Calculated properties

Task: estimate the the study of doping limits (r2SCAN, against HSE06's band edges) result for SrCaGe [Pnma, #62].
Answer: n-type doping limit below the conduction-band bottom -0.63 eV, p-type doping limit above the valence-band top -0.44 eV and lower doping limit -0.63 eV

Q: What does the study of doping limits (r2SCAN, against HSE06's band edges) give for CdZn₂O₃ [Cc, #9]?
A: The n-type doping limit below the conduction-band bottom is -1.978 eV and the p-type doping limit above the valence-band top is 0.20 eV.

Task: estimate the the study of doping limits (r2SCAN, against HSE06's band edges) result for AgCuHgGeTe₄ [I-4, #82].
Answer: n-type doping limit below the conduction-band bottom -0.168 eV and p-type doping limit above the valence-band top 0.06 eV

Task: estimate the the study of doping limits (r2SCAN+rVV10, against HSE06's band edges) result for Cu₂SiTe₃ [Cc, #9].
Answer: n-type doping limit below the conduction-band bottom 0.632 eV and p-type doping limit above the valence-band top -0.72 eV

Q: What does the study of doping limits (r2SCAN, against HSE06's band edges) give for ZrGe₂O₆ [P-31m, #162]?
A: The n-type doping limit below the conduction-band bottom is 0.83 eV, the p-type doping limit above the valence-band top is 1.48 eV and the lower doping limit is 0.83 eV.

Q: What does the study of doping limits (r2SCAN+rVV10, against HSE06's band edges) give for AgHg₂InS₄ [Cm, #8]?
A: The n-type doping limit below the conduction-band bottom is -0.12 eV, the p-type doping limit above the valence-band top is 0.51 eV and the higher doping limit is 0.51 eV.

Q: What does the study of doping limits (r2SCAN+rVV10, against HSE06's band edges) give for AgAuTeSe3 [P21/m]?
A: The n-type doping limit below the conduction-band bottom is -0.37 eV.

Q: What does the study of doping limits (r2SCAN, against HSE06's band edges) give for LiNbO3-type ZnSnO₃ [R3c, #161]?
A: The n-type doping limit below the conduction-band bottom is -0.87 eV and the p-type doping limit above the valence-band top is 1.81 eV.